DFT results

Calculations on cubic Ta-W-Rh compound TaW2Rh in Fm-3m with PET-OMat-S (machine-learned potential) yield a Hill-averaged shear modulus GH of 68.33 GPa, an E_Hill of 186.5 GPa, a single-crystal elastic constant C11 of 282.0 GPa, a single-crystal elastic constant C12 of 204.2 GPa, a single-crystal elastic constant C44 of 99.65 GPa and a νH of 0.365.

With SevenNet-0 (machine-learned potential), we obtain for monoclinic Cu4Ba2SrCaBi4 in C2/m a wavenumber of the lowest-lying optical phonon at the Brillouin zone centre (negative if imaginary) of 23.99 cm-1.